DFT results

Formula	Symmetry	System	Theory	Remark	Substitutional energy [eV]
Yb3Si5	P31m	Sn substituting for Si (3-fold site), 1 in 15	r²SCAN	-	0.63
Heusler-type Mn3Si	-	antimony at the manganese position (Sb_Mn) (next to 8 Mn), 1-in-24 replacement	PET-OMat-S (machine-learned potential)	-	2.31
Rb3IrO4	I4/mmm	Rh substituting for Ir, 1 in 4	HSE06	-	1.42
ferroelectric LiTaO3	R3c, No. 161	selenium at the oxygen position (Se_O), 1-in-24 replacement	HSE06	-	5.68
Hf3CP	Cmcm, No. 63	boron at the carbon position (B_C), 1-in-6 replacement	HSE06	doubtful: it includes the strain energy of another functional's geometry	0.94
CrWN2	Cm, No. 8	iron at the chromium position (Fe_Cr), 1-in-8 replacement	PBEsol	-	0.77
Zn3SSeTe	Imm2, No. 44	iodine at the selenium position (I_Se), 1-in-5 replacement	HSE06	doubtful: it includes the strain energy of another functional's geometry	2.32
Au4Ag7	P-6m2, No. 187	platinum at the gold position (Pt_Au) (11-fold site), 1-in-16 replacement	r2SCAN+D3(BJ)	-	0.06
zinc-blende BeS	F-43m	Si substituting for Be, 1 in 27	optPBE-vdW	-	4.84
La3In5	Cmcm, No. 63	germanium at the indium position (Ge_In) (site 3 of 3), 1-in-20 replacement	r²SCAN	-	-0.36
Pt5InBi	P4/mmm	Cd substituting for Bi, 1 in 4	r2SCAN+SOC	-	-0.13
Hg2SeTe	P-4m2, No. 115	bromine at the selenium position (Br_Se), 1-in-8 replacement	PBEsol	-	-0.18
YCrO4F	C2/m, No. 12	bromine at the oxygen position (Br_O) (site 1 of 3), 1-in-16 replacement	PBEsol	-	2.36
ZnMnSiO5	P-1, No. 2	rhenium at the manganese position (Re_Mn) (site 1 of 2), 1-in-4 replacement	PBEsol	not the ground state	1.08
B2 IrAl	-	Al-site Bi, substituted fraction x = 1/16	HSE06	-	6.87
CsGaSe2	C2/c, No. 15	arsenic at the selenium position (As_Se), 1-in-16 replacement	r2SCAN+rVV10	doubtful: it includes the strain energy of another functional's geometry	2.12